Simulation summary

third intermediate in the aqueous oxidation of the In-N bond of In(OH)2(H2O)-NH2 (a cluster model of InN) by Br2, 3 further explicit waters, etchant at 1 mol/L, multistep oxidation; at this point: with the bond whole and a new group other than water on the metal after the oxidant has split / B3LYP-D4/C-PCM / In–N distance to the leaving group 2.380 angstrom / interatomic distance between In and Br in the new bond 2.559 angstrom / ∠(new bond, bond to LG) 95 °
intermediate in the aqueous oxidation of the In-N bond of InCl2(H2O)-NH2 (a cluster model of InN) by H2O2, 3 further explicit waters, etchant at 1 mol/L, multistep oxidation; at this point: with the bond whole and a new group other than water on the metal / B3LYP-D4/C-PCM / In–N distance to the leaving group 2.265 angstrom
second transition state in the aqueous cleavage of the In-N bond of [In(OH)3-NH2]⁻ (a cluster model of InN in an alkali) by F⁻, 3 further explicit waters, etchant at 1 mol/L, a path on which the metal first binds the new group; at this point: In-N breaks / B3LYP-D4/C-PCM (remark: continuum solvation is poor at so high a charge) / In–N distance to the leaving group 2.835 angstrom / imaginary frequency magnitude 123 cm⁻¹
third transition state in the aqueous oxidation of the In-N bond of In(OH)2(H2O)-NH2 (a cluster model of InN) by Br2, 3 further explicit waters, etchant at 1 mol/L, multistep oxidation; at this point: In-Br forms / B3LYP-D4/C-PCM / In–N distance to the leaving group 2.355 angstrom / imaginary frequency magnitude 59 cm⁻¹ / length of the partially formed In-Br bond 3.351 angstrom / forming bond–leaving group bond angle 69 °
second reaction intermediate of In-N bond breaking in the wet etching of InN by aqueous HF₂⁻ (cluster model In(OH)₂(H₂O)-NHIn(OH)₂(H₂O)), 3 further explicit waters, etchant at 1 mol/L, a path on which the metal first binds the new group; at this point: with the bond whole and a new group other than water on the metal / B3LYP-D4/C-PCM / In–N distance to the leaving group 2.217 angstrom
gaseous In(NMe2)2⁻, singlet, anion of: bis(dimethylamido)indium / ωB97X-D3(BJ) / distance from central In to ligand N 2.172 angstrom / ∠N–In–N 94 °
gaseous In(hmds)⁺, doublet, cation of: (bis(trimethylsilyl)amido)indium / ωB97X-D3(BJ) / In–N separation 2.361 angstrom